Simulation summary

## LuAsSe [P4/nmm]
r²SCAN results
E_f: -1.51 eV per atom

## K₂Ag₃I₅ [P3m1]
r2SCAN+rVV10 results
E_f: -0.77 eV per atom

## V₅SnC₃ [Pmn2₁]
GGA-PBE results
E_f: -0.42 eV per atom

## ZrTi₅Sb₂ [P4̄m2]
GGA-PBE results
E_f: -0.36 eV per atom